ωB97X-D3(BJ) predicts that gaseous SeCl(OSiMe3)⁺ (doublet, cation of: chloro(trimethylsiloxo)selenium) has a q_Hirshfeld(Se) of 0.65 e, a q_Hirshfeld(Cl) of 0.10 e, a Hirshfeld group charge on the trimethylsiloxy ligand of 0.25 e, a Hirshfeld spin density on Se of 0.64, a Hirshfeld spin density on Cl of 0.12 and a Hirshfeld spin population of the OSiMe3 ligand of 0.24.